Computed values

Mo1 N7 Nb6 [R-3m, No. 166]
functional: DFT (PBEsol)
volumetric mass density: 8.569 g/cm^3
average nearest-neighbor distance: 2.179 Å
cell length a: 3.095 Å
c lattice constant: 52.66 Å
avg. NN distance at the Mo site (6 neighbors): 2.163 Å

As1 Ge1 Pd1 [F-43m, No. 216]
functional: DFT (LDA)
volumetric mass density: 7.894 g/cm^3
average nearest-neighbor distance: 2.589 Å
cell length a: 5.978 Å
avg. NN distance at the Pd site (8 neighbors): 2.589 Å

Hf1 S8 Ti2 Zr1 [Pm, No. 6]
functional: DFT (PBE)
volumetric mass density: 4.489 g/cm^3
average nearest-neighbor distance: 2.492 Å
cell length a: 6.472 Å
b lattice parameter: 3.730 Å
c lattice constant: 10.01 Å
lattice parameter β (conventional cell): 107.8 degrees

Ge1 Si3 Ta2 [F222, No. 22]
functional: DFT (r2SCAN)
volumetric mass density: 8.795 g/cm^3
average nearest-neighbor distance: 2.528 Å
cell length a: 3.140 Å
b lattice parameter: 4.892 Å
c lattice constant: 25.51 Å
avg. NN distance at the Ta site (6 neighbors): 2.734 Å

germanium carbide [R-3m, No. 166], at a pressure of 4.5 GPa
functional: PBE+D3(BJ)
volumetric mass density: 5.087 g/cm^3
change in cell volume: -10.82 %

Al6 Nb1 W1 [P4/mmm, No. 123]
functional: DFT (PBEsol)
volumetric mass density: 5.982 g/cm^3
average nearest-neighbor distance: 2.694 Å
cell length a: 3.810 Å
c lattice constant: 8.390 Å
avg. NN distance at the W site (12 neighbors): 2.770 Å

Ga1 O4 Sc1 Zn1 [R3m, No. 160]
functional: DFT (PBEsol)
volumetric mass density: 5.135 g/cm^3
average nearest-neighbor distance: 1.965 Å
cell length a: 3.274 Å
c lattice constant: 25.51 Å
avg. NN distance at the Sc site (6 neighbors): 2.136 Å

Ag1 Au7 In3 Ni5 [Amm2, No. 38]
functional: DFT (PBEsol)
volumetric mass density: 14.12 g/cm^3
average nearest-neighbor distance: 2.639 Å
cell length a: 9.049 Å
b lattice parameter: 5.615 Å
c lattice constant: 9.831 Å
avg. NN distance at the In site (12 neighbors): 2.851 Å

As2 Ge2 Te5 [P-3m1, No. 164], P-3m1 ordered phase, 43% dissimilar pairs
functional: rVV10
volumetric mass density: 5.878 g/cm^3
average nearest-neighbor distance: 2.921 Å
cell length a: 4.207 Å
c lattice constant: 34.40 Å
lab value: As2 Ge2 Te5 (trigonal, P-3m1): density 6.3 g/cm³ (X-ray density)

Hf1 N4 Nb1 Ti2 [P2/m, No. 10]
functional: DFT (PBEsol)
volumetric mass density: 8.670 g/cm^3
average nearest-neighbor distance: 2.144 Å
cell length a: 5.297 Å
b lattice parameter: 3.055 Å
c lattice constant: 5.308 Å
lattice parameter β (conventional cell): 109.3 degrees

Co3 Fe2 Mn1 Ni6 [Pmm2, No. 25]
functional: DFT (PBEsol)
volumetric mass density: 9.049 g/cm^3
average nearest-neighbor distance: 2.447 Å
cell length a: 3.494 Å
b lattice parameter: 3.528 Å
c lattice constant: 10.36 Å
avg. NN distance at the Co site (12 neighbors): 2.469 Å

Ga1 In2 Sb3 [Imm2, No. 44]
functional: DFT (PBEsol)
volumetric mass density: 5.655 g/cm^3
average nearest-neighbor distance: 2.709 Å
cell length a: 4.513 Å
b lattice parameter: 13.54 Å
c lattice constant: 6.387 Å
avg. NN distance at the Sb site (4 neighbors): 2.766 Å

Ga1 Li2 Pt1 [F-43m, No. 216], (110) biaxial strain, ε = +3%
functional: DFT (PBEsol)
volumetric mass density: 8.199 g/cm^3
average nearest-neighbor distance: 2.585 Å
d_min(Pt–first shell): 2.598 Å
first-shell Pt bond distance (max.): 2.678 Å
out-of-plane strain ε_⊥ for the (110) orientation: -2.233 %

Mo2 N3 V1 [Cmc2_1, No. 36]
functional: DFT (PBEsol)
volumetric mass density: 8.426 g/cm^3
average nearest-neighbor distance: 2.089 Å
cell length a: 2.800 Å
b lattice parameter: 14.55 Å
c lattice constant: 5.510 Å
avg. NN distance at the V site (6 neighbors): 2.086 Å

lanthanum scandate [I4/mcm, No. 140]
functional: DFT (PBE)
volumetric mass density: 5.745 g/cm^3
average nearest-neighbor distance: 2.159 Å
cell length a: 5.731 Å
c lattice constant: 8.163 Å
avg. NN distance at the La site (4 neighbors): 2.489 Å
lab value: LaScO3 (perovskite, Pnma): density 5.786 g/cm³ (from unit-cell volume)

Mg4 P2 Pb1 Sb2 [P4/mmm, No. 123]
functional: DFT (r2SCAN)
volumetric mass density: 4.197 g/cm^3
average nearest-neighbor distance: 2.679 Å
cell length a: 4.546 Å
c lattice constant: 11.68 Å
mean first-shell distance at the Sb site: 3.028 Å

ZrGeO4 [R-3m]
functional: DFT (PBEsol)
volumetric mass density: 6.326 g/cm^3
average nearest-neighbor distance: 2.111 Å
cell length a: 3.417 Å
c lattice constant: 17.74 Å
avg. NN distance at the Ge site (8 neighbors): 2.098 Å

magnesium sulfide [P6_3mc, No. 186]
functional: DFT (LDA)
volumetric mass density: 2.133 g/cm^3
average nearest-neighbor distance: 2.423 Å
cell length a: 3.967 Å
c lattice constant: 19.32 Å
avg. NN distance at the Mg site (4 neighbors): 2.425 Å
lab value: MgS (Fm-3m): density 2.68 g/cm³ (pycnometry)

Ag1 Mg1 N1 [F-43m, No. 216]
functional: DFT (PBE)
volumetric mass density: 5.760 g/cm^3
average nearest-neighbor distance: 2.392 Å
cell length a: 5.524 Å
avg. NN distance at the Ag site (4 neighbors): 2.392 Å

Pb2SSe [P3m1]
functional: DFT (PBEsol)
volumetric mass density: 6.558 g/cm^3
average nearest-neighbor distance: 2.909 Å
cell length a: 5.038 Å
c lattice constant: 6.053 Å
avg. NN distance at the Pb site (4 neighbors): 2.921 Å

Cl1 In1 Na1 P1 [P2/m, No. 10], at a pressure of 3 GPa
functional: DFT (PBEsol)
volumetric mass density: 3.997 g/cm^3
average nearest-neighbor distance: 2.607 Å
mean first-shell distance at the Na site: 2.741 Å

Al5 As5 P1 Sb1 [Cm, No. 8]
functional: DFT (r2SCAN)
volumetric mass density: 3.884 g/cm^3
average nearest-neighbor distance: 2.452 Å
cell length a: 18.40 Å
b lattice parameter: 4.026 Å
c lattice constant: 8.025 Å
lattice parameter β (conventional cell): 107.7 degrees

WGeSiS6 [P2]
functional: DFT (PBE)
volumetric mass density: 2.668 g/cm^3
average nearest-neighbor distance: 2.182 Å
cell length a: 6.249 Å
b lattice parameter: 7.356 Å
c lattice constant: 7.001 Å
lattice parameter β (conventional cell): 112.7 degrees

TiRuPtSi2 [I-4m2]
functional: DFT (PBE)
volumetric mass density: 8.660 g/cm^3
average nearest-neighbor distance: 2.462 Å
cell length a: 3.945 Å
c lattice constant: 9.860 Å
avg. NN distance at the Ti site (16 neighbors): 3.085 Å

Al1 As3 Ga1 In1 [Cm, No. 8]
functional: DFT (PBE)
volumetric mass density: 4.730 g/cm^3
average nearest-neighbor distance: 2.513 Å
cell length a: 15.42 Å
b lattice parameter: 4.153 Å
c lattice constant: 9.945 Å
lattice parameter β (conventional cell): 105.8 degrees

F3 N3 Sc4 [C2, No. 5]
functional: DFT (PBEsol)
volumetric mass density: 3.655 g/cm^3
average nearest-neighbor distance: 2.067 Å
cell length a: 10.13 Å
b lattice parameter: 5.103 Å
c lattice constant: 5.658 Å
lattice parameter β (conventional cell): 120.0 degrees

Hf1 O6 Sc2 Sr1 [R32, No. 155]
functional: DFT (PBEsol)
volumetric mass density: 6.018 g/cm^3
average nearest-neighbor distance: 2.036 Å
cell length a: 5.616 Å
c lattice constant: 13.70 Å
avg. NN distance at the Sc site (6 neighbors): 2.089 Å

ReTiS2Se2 [P3m1]
functional: rev-vdW-DF2
volumetric mass density: 6.454 g/cm^3
average nearest-neighbor distance: 2.452 Å
cell length a: 3.376 Å
c lattice constant: 11.89 Å
avg. NN distance at the Re site (6 neighbors): 2.482 Å

cubic potassium niobate, (001) biaxial strain, ε = -2%
functional: DFT (PBEsol)
volumetric mass density: 4.876 g/cm^3
average nearest-neighbor distance: 2.126 Å
d_min(K–first shell): 2.762 Å
first-shell K bond distance (max.): 2.802 Å
out-of-plane strain ε_⊥ for the (001) orientation: 0.786 %
lab value: unstrained KNbO3 (cubic perovskite, Pm-3m): density 4.634 g/cm³ (calculated from crystal structure)

Ba2RuSnO6 [P4/mmm]
functional: DFT (PBEsol)
volumetric mass density: 7.325 g/cm^3
average nearest-neighbor distance: 2.181 Å
cell length a: 4.025 Å
c lattice constant: 8.262 Å
avg. NN distance at the Ru site (6 neighbors): 2.018 Å

As2S3 [R-3m]
functional: PBE+D3(BJ)
volumetric mass density: 4.127 g/cm^3
average nearest-neighbor distance: 2.522 Å
cell length a: 3.600 Å
c lattice constant: 26.46 Å
avg. NN distance at the As site (6 neighbors): 2.576 Å
lab value: As2S3 (orpiment, P21/c): density 3.43 g/cm³ (298 K)

Ge1 O4 Si1 [Ima2, No. 46]
functional: DFT (PBEsol)
volumetric mass density: 2.218 g/cm^3
average nearest-neighbor distance: 1.651 Å
cell length a: 5.400 Å
b lattice parameter: 9.190 Å
c lattice constant: 9.940 Å
avg. NN distance at the Ge site (4 neighbors): 1.728 Å